Within B2GP-PLYP-D3(BJ)//ωB97X-D3(BJ), the gas-phase dissociative ionization e⁻ + Ta(NtBu)H2 → TaH2⁺ + NtBu + 2 e⁻ (remark: not checked against measurements) is found to have a minimum energy thermochemically required for the reaction at 0 K of 14.06 eV.